1. OH-terminated α-quartz SiO2(0001) (9.7 geminal OH per nm²) after uptake of 1.4 HF per nm², 1.44 nm² surface cell: r2SCAN+rVV10 highest occupied level of the slab (relative to vacuum) -7.96 eV, lowest unoccupied level of the slab (relative to vacuum) -1.57 eV
2. Si(100)-(2×1), with one Cl on each dimer atom, etch step (*Si)2(*SiCl)SnCl + Cl2(g) → (*Si)(*SiCl)SnCl2 + *SiCl (Cl2 breaking the Sn-Si back bond; Sn in place of the reacting Si atom), 1.18 nm² cell: r2SCAN+rVV10 (remark: its k-points omit Γ, so the gap may be too wide) highest occupied level of the slab (before the step, relative to vacuum) -6.24 eV, lowest unoccupied level of the slab (before the step, relative to vacuum) -4.77 eV
3. amorphous Si3N4 with 4.3 NH2 and 4.3 NH per nm², etch step (*N)3Si(NH2) + HF(g) + NH3(g) → (*N)2SiF(NH2) + *NH + NH3(g) (HF breaking the Si-N back bond, with NH3 as the proton's relay), at the Si that starts bonded to N at 1.73, N at 1.73, N at 1.79 and N at 1.79 Å, whose 1.79 Å bond breaks, 1.16 nm² cell: r2SCAN+rVV10 (remark: one patch of a glass that a learned potential made; one site of one small amorphous model; the surface is metastable, as it has a lower form) highest occupied level of the slab (before the step, relative to vacuum) -4.52 eV, lowest unoccupied level of the slab (before the step, relative to vacuum) -0.78 eV